homogeneous gas reaction RhCl3 + SiF2 → Rh(SiClF2)Cl2 (bond insertion) by ωB97M-V//ωB97X-D3(BJ) (remark: this method missed its lab check on transition metals' reaction enthalpies; a ground state's spin is unsure) -> Δ_rH(298 K) -305.9 kJ/mol, reaction Gibbs free energy (T = 100 °C, p = 1 bar) -248.8 kJ/mol, reaction Gibbs free energy (T = 200 °C, p = 1 bar) -233.0 kJ/mol, reaction Gibbs free energy (T = 300 °C, p = 1 bar) -217.3 kJ/mol, reaction Gibbs free energy (T = 400 °C, p = 1 bar) -201.7 kJ/mol
cubic OsAl [Pm-3m], freestanding nanowire (growth direction [111], diameter 0.81 nm), 20 atoms per repeat, as Al10Os10 by r²SCAN -> fraction of bulk bonds broken in the ideal cut (bond cutoff 3.12 Å) 31 %, undercoordinated atom fraction (as cut, before relaxation) 80 %
a-InGaZnO (In:Ga:Zn = 2:3:1), O atom (neighbours Ga at 1.86 Å (which has 4 O), In at 2.04 Å (5 O), In at 2.31 Å (5 O); 1.98 Å from the defect) at an O vacancy (charge +2; the missing O was bonded to 1 In and 2 Ga; nearest metals Ga at 2.2 Å, In at 2.2 Å, Ga at 2.8 Å, Zn at 3.0 Å and In at 3.1 Å), 1 eV broadening, energy scale calibrated to ZnO's measured peak by r2SCAN with half a core hole (remark: not checked against measurements; a learned potential made the glass) -> maximum cross-section σ_max of the 1st of 4 O K-edge absorption peaks 1.25 Mb, absolute height of the 2nd of 4 peaks in the oxygen K-edge absorption spectrum 0.70 Mb, O K-edge absorption cross section at the 3rd of 4 peaks 0.76 Mb, O K-edge XAS intensity at the top of peak 4 of 4 (as a cross section) 0.55 Mb
the reaction Rh(EtCp)(CO)2* → Rh(cyclo[C(CHCH3)CHCHCHCH])(CO)2* + H* on Rh(111) precovered with 10.2 H per nm², 1.57 nm² cell by rev-vdW-DF2 (remark: this method missed its lab check on clean surfaces' barriers) -> energy barrier for the surface reaction from the adsorbed initial state 0.56 eV, transition-state energy relative to the gas-phase reactant -2.55 eV, E_TS(covered) − E_TS(clean), both relative to the gas phase 0.30 eV
gaseous GeH3(hmds), name: (bis(trimethylsilyl)amino)germane by G0W0@ωB97X-D3(BJ)//ωB97X-D3(BJ) -> BE of occupied level 13 (levels counted from the highest, degeneracies grouped) 15.0 eV, BE of occupied level 14 (levels counted from the highest, degeneracies grouped) 16.4 eV, BE of occupied level 15 (levels counted from the highest, degeneracies grouped) 18.3 eV
baddeleyite-type HfO2, complex formed by a hydrogen interstitial defect and a tin atom occupying a hafnium lattice site, net spin 1 μB at charge 0 and 0 μB at charge -1, in a metastable form at charge 0 by r²SCAN (remark: one charge is never the lowest (negative U); it has rearranged away from the named sites; such barriers missed their lab check, and real ones can be far lower) -> E_b,n (classical, CC diagram, q = 0 before capture) 0.17 eV, Marcus-theory energy barrier to electron capture, initial charge 0 0.16 eV
gaseous RhMe2, name: dimethylrhodium by G0W0@ωB97X-D3(BJ)//ωB97X-D3(BJ) (remark: not checked against measurements) -> BE of occupied level 7 (levels counted from the highest, degeneracies grouped) 10.7 eV, BE of occupied level 8 (levels counted from the highest, degeneracies grouped) 10.9 eV, BE of occupied level 9 (levels counted from the highest, degeneracies grouped) 13.5 eV, BE of occupied level 10 (levels counted from the highest, degeneracies grouped) 14.0 eV, BE of occupied level 11 (levels counted from the highest, degeneracies grouped) 21.5 eV
bare Pt(111), reaction MoCl5 → MoCl4* + Cl* (dissociative adsorption), 1.07 nm² cell by transition-state theory on RPBE//r2SCAN+rVV10 (remark: r2SCAN+rVV10 missed its lab check on barriers; its electronic state is in doubt) -> log10 of the rate constant in s⁻¹ from the adsorbed state at 100 °C 11.9
clean β-Ga2O3(010) surface, reacted SiH(NMe2)3 (split into C4H12N2Si (on Ga and O), H (on Ga) and C2H6N (on Ga)), coverage 0.73 per nm² by r2SCAN on r2SCAN+rVV10 geometries (remark: the surface is metastable, as it has a lower form; other products may be lower) -> vacuum-level shift upon adsorption (vs. the adsorbate-free surface) -1.14 eV
rhombohedral AlF3, manganese interstitial defect by r2SCAN with HSE06 band edges (remark: a lower state may be missing; a further charge may be stable; the carriers may be the host's own; a charge may not be stable; the guest may have taken a host atom's site) -> highest stable charge state 4 e
hydroxylated bixbyite In2O3(111), with 3.4 bridging OH per nm², band of the antisymmetric Hf-Cl stretch of Cl bonded to Hf (mixed with the antisymmetric In-O stretch of O bonded to Hf and three In; the higher in wavenumber of 2 such; one mode per cell) at the reacting site after the step O-H* + HfCl4 → O-HfCl3* + HCl, 1.8 nm² cell by r2SCAN+rVV10 (remark: not checked against measurements; the product may have lower forms; less sure, as it couples to atoms that were held) -> per-cell infrared absorption intensity for light polarized normal to the surface 0.0 km/mol
cubic InP [F-43m], fluorine interstitial at the In-core 90-degree Shockley partial, Burgers vector 1/6⟨112⟩, line along ⟨110⟩, glide plane (111), core structure: glide set, with the double-period reconstruction, one defect per 16.7 Å of line by HSE06 on r2SCAN geometries (remark: not checked against measurements) -> ground-state charge of the core-segregated defect, Fermi level 64% of the gap above the valence band edge 1 e, equilibrium charge state q in the bulk for E_F = E_VBM + 64% of E_g -1 e, ε(+1/-1) − E_VBM in the bulk 0.38 eV
diamond cubic Si [Fd-3m], complex formed by a substitutional tellurium dopant and a substitutional gold dopant, charge 0, spin 1/2, about Cs symmetry by r2SCAN on HSE06 geometries -> total gold spin population 0.18 electrons, total silicon spin population 0.81 electrons, total tellurium spin population 0.01 electrons
OsSi [Pm-3m], free-standing 1.03 nm thick (100) film, 7 atomic layers, both faces Si-terminated, 300 K, current along [011] by r²SCAN (remark: not checked against measurements; magnetic here, unlike the bulk, perhaps spuriously; functionals differ widely on its moments) -> ballistic conductance per unit width at E − E_F = -0.2 eV 8.22 G₀/nm, ballistic conductance per unit width at E − E_F = -0.1 eV 7.77 G₀/nm, ballistic conductance per unit width at E − E_F = +0.1 eV 7.90 G₀/nm, ballistic conductance per unit width at E − E_F = +0.2 eV 8.01 G₀/nm
amorphous InGaZnO4 (a-InGaZnO4), Zn atom (with a share of the trapped electrons; neighbours O at 1.97 and 2.03 Å; nearest metal Zn at 2.47 Å; 1.23 Å from the defect) at an O vacancy with one H 2.7 Å away (charge -1; as H on metal; the missing O was bonded to 1 In and 2 Zn; the metals nearest to the vacant site are Zn at 1.2 Å, Zn at 1.8 Å, In at 2.3 Å, Ga at 2.9 Å and Ga at 2.9 Å) by HSE06 on r2SCAN geometries (remark: such values missed their lab check; a learned potential made the glass; metals trap two of the electrons, and in HSE06 such forms are almost never as stable as charge +1) -> nuclear quadrupole coupling constant C_Q of ⁶⁷Zn 41.3 MHz, asymmetry parameter of the nuclear quadrupole interaction 0.16
alpha-Al2O3 [R-3c], Hf on Al's site next to Zr on Al's site, charge +1, spin 1/2, about C3 symmetry, nucleus: O with 3 Al at 1.85 to 2.01 Å and 1 Hf at 2.00 Å, 4.04 Å from the atom with the most spin, mean of 3 alike by DD-PBE0 on HSE06 geometries (remark: the sign means little, as η is near 1) -> C_Q(¹⁷O) 2.30 MHz
hydrolysis of the Si–O bond in SiF3-OAl(OH)2(H2O) (aluminum silicate cluster model) by water in aqueous solution, 3 further explicit waters, in pure water, associative path by ωB97M-V/SMD//B3LYP-D4 (remark: this method missed its lab check; the metal has fewer neighbors than in many solids, so may react far more easily than its film; the metal may hold too few waters; forms with a further bridge, which can be much lower, were left out) -> maximum Gibbs energy rise from the reactants or any minimum to a later transition state at 25 °C 41.6 kJ/mol, base-10 logarithm of the per-bond Eyring rate (s⁻¹) in neat water at 25 °C 5.5
TiN(100) (clean surface), C atom (in C2H5Zn; bonded to 2 H, C and Zn) of the adsorbed product of the step ZnEt2 → ZnEt* + Et*, coverage 0.86 per nm² by r2SCAN ΔSCF on r2SCAN+rVV10 geometries (remark: not checked against measurements; the product may have lower forms) -> core-level C 1s binding-energy shift (relative to C bonded to 2 H, C and Zn in gaseous ZnEt2, after adding the adsorbate-free surface's work function) -2.82 eV, initial-state part of the C 1s shift (relative to C bonded to 2 H, C and Zn in gaseous ZnEt2, after adding the adsorbate-free surface's work function) -0.44 eV, final-state (screening) part of the C 1s shift (relative to C bonded to 2 H, C and Zn in gaseous ZnEt2, after adding the adsorbate-free surface's work function) -2.38 eV
Ru_6 cluster on α-cristobalite SiO2(101) (2.4 OSiMe3/nm², 2.4 OH/nm²), lowest form found, unreacted with the surface by rev-vdW-DF2 (remark: the same calculation in r2SCAN+rVV10 missed its lab check; may include a change of the surface itself; an atom lies within the surface) -> formation energy per metal atom (reference: bulk metal) 3.03 eV, average energy per atom needed to remove all atoms of the cluster from the surface to vacuum as free atoms 4.13 eV
reaction Si(SiH3)F2-SiH3 + H2O (Si-Si cleavage, aqueous, Si cluster model), 4 further explicit waters, in pure water, associative path by DLPNO-CCSD(T)/CBS//B3LYP-D4 plus ωB97M-V/SMD solvation (remark: this method missed its lab check; the change with temperature is unreliable) -> base-10 logarithm of the per-bond Eyring rate (s⁻¹) in neat water at 80 °C -1.9, base-10 logarithm of the per-bond Eyring rate (s⁻¹) in neat water at 160 °C -0.9
the gas-phase oxidative addition Rh(EtCp) + HF → RhH(EtCp)F by transition-state theory with Eckart tunneling on ωB97M-V//ωB97X-D3(BJ) (remark: this method missed its lab check on rates; needs a change of spin, so may be far slower; another path, which needs no crossing of spins, may set the rate; may be far slower at low pressure) -> log10 of the per-collision reaction probability for the singlet pathway at 100 °C in the high-pressure limit -7.5, log10 of the per-collision reaction probability for the singlet pathway at 200 °C in the high-pressure limit -7.0, log10 of the per-collision reaction probability for the singlet pathway at 300 °C in the high-pressure limit -6.5, log10 of the per-collision reaction probability for the singlet pathway at 400 °C in the high-pressure limit -6.2
first intermediate in the aqueous cleavage of the Si-N bond of Si(SiH3)2(NH2)-NHSiH3 (a cluster model of silicon-rich nitride) by HF2⁻, 3 further explicit waters, etchant at 1 mol/L, associative path; at this point: adduct by ωB97M-V/SMD//B3LYP-D4 -> Wiberg index of the scissile Si–N bond to the leaving group 0.77, net atomic charge of the silicon centre from intrinsic atomic orbitals 1.01 e, IAO charge q(N) of the leaving atom -1.15 e, new-bond Si–F Wiberg index 0.42
conversion of adsorbed CH3CH2OH to adsorbed CH2CH2OH plus adsorbed hydrogen on Ru(0001) covered beforehand by 0.6 p-cymene per nm², 1.59 nm² cell, cymene: p-cymene by harmonic transition-state theory on rev-vdW-DF2 (remark: this method missed its lab check on clean surfaces' barriers) -> log10 of the rate constant of the forward reaction in s⁻¹ at 200 °C 6.3, log10 of the rate constant of the forward reaction in s⁻¹ at 300 °C 7.3, log10 of the rate constant of the forward reaction in s⁻¹ at 400 °C 8.0, log10 of the backward rate constant in site⁻¹ s⁻¹ at 300 °C and unit coverages 6.2
one Ge atom adsorbed on a monolayer of h-BN by rev-vdW-DF2 (remark: not checked against measurements) -> adsorption energy relative to the free atom (negative = bound) -0.641 eV
second transition state in the aqueous cleavage of the In-O bond of In(OH)2(H2O)-OSi(OH)3 (a cluster model of a silicate of In) by HF2⁻, 3 further explicit waters, etchant at 1 mol/L, a path on which the metal first binds the new group; at this point: In-F forms by B3LYP-D4/C-PCM -> length of the In–O bond to the leaving group 2.098 Å, magnitude of the imaginary wavenumber 97 1/cm, bond-forming In–F distance 2.545 Å, ∠(forming bond, bond to LG) 83 degrees
amorphous In-Zn oxide (In:Zn = 5:1), O atom (bonded to 1 In and 3 Zn; 3.85 Å from the defect) at interstitial H (charge +1; as a hydroxyl; nearest metals Zn at 2.4 Å, In at 2.6 Å, Zn at 2.7 Å, In at 2.7 Å and In at 2.8 Å) by r²SCAN (remark: not checked against measurements; a learned potential made the glass; without the cell's charged background, about 0.2 eV higher per unit of positive charge; with the core hole its sign may differ) -> initial-state chemical shift of the O 1s binding energy from its mean in the defect-free film 0.38 eV, initial-state O 1s core-level shift (CLS) from the same atom's binding energy in the pristine structure 0.11 eV
near-interface V_O–S defect in the m-HfO2(001)/a-SiO2 stack, 0.7 Å into the monoclinic HfO2 from interface 1 by HSE (remark: one site in one model) -> net spin magnetic moment in charge state +3 1 μB, shortest bond length of the S atom, to O, charge state +3 1.535 Å, IAO atomic charge of S for the defect in charge state +3 0.56 e, max. Hirshfeld spin per atom (S, q = +3) 0.57 μB
CH3NHC* → CH2NHC* + H* on Co/Si-terminated CoSi2(110) by rev-vdW-DF2 (remark: this method missed its lab check) -> energy barrier for the surface reaction from the adsorbed initial state 1.25 eV
MgAl2O4 spinel [Fd-3m], interstitial Pt by HSE (remark: the guest may have taken a host atom's site) -> shortest Pt–O bond length, q = +4 1.98 Å, shortest Pt–Al bond length, q = -2 2.36 Å
antiparallel bilayer of CdI2-type ZnBr2 on HfSe2 sliding from AbC AcB to AbC BaC stacking, sites lettered from the bottom, anions in capitals, strained to a common lattice by optB86b-vdW (remark: not checked against measurements) -> lattice parameter a 3.731 Å, change in the vacuum-to-vacuum electric potential difference, top minus bottom -69.0 mV, switchable 2D polarisation (half the magnitude of the change in vertical dipole per unit area) 0.306 pC/m
borosilicate glass with 4 B per 15 Si and one extra Ni atom, charge +1, mean over cells by HSE06 on r2SCAN geometries (remark: not checked against measurements; the glass is a bond-switching model) -> overall barrier to travel 10 Å from the most stable position 0.67 eV
wurtzite AlN, complex formed by a magnesium atom occupying an aluminum lattice site and a magnesium atom occupying an aluminum lattice site, charge +1, spin 3/2, about C1 symmetry, nucleus: Mg with 4 N at 1.97 to 2.12 Å, part of the defect, 2.09 Å from the atom with the most spin by PBEsol on HSE06 geometries (remark: not a gapped ground state in this method) -> ²⁵Mg nuclear quadrupole coupling constant -12.5 MHz, spin density integrated over the atom's Voronoi cell 0.034 electrons